First-principles data

Compound  System  Functional  Remark  log10 of the reactive sticking coefficient at 300 °C, neglecting site blocking by the layer
the reaction HI* → H* + I* on Ir(111) precovered with 13.6 F per nm²  1.03 nm² cell  harmonic transition-state theory on optB88-vdW//rev-vdW-DF2  the same calculation in rev-vdW-DF2 missed its lab check on clean surfaces' barriers; any barrier to entering the layer is left out  0.0
reaction Mo(N(CH3)2)4* → Mo(N(CH3)2)3* + N(CH3)2* on Mo(321) precovered with 3.0 N(CH3)2 per nm²  periodic surface cell of 1.67 square nanometres  harmonic transition-state theory on RPBE//rev-vdW-DF2  may be too fast, as any rise to the separated fragments isn't counted  -39.7
dissociation of adsorbed CH₃CH₂I into adsorbed C₂H₅ and I on Ru(0001) with 1.9 preadsorbed Cp ligands per nm²  periodic surface cell of 1.59 square nanometres  harmonic transition-state theory on rev-vdW-DF2  this method missed its lab check on clean surfaces' barriers; any barrier to entering the layer is left out; further bonds break past the saddle  0.0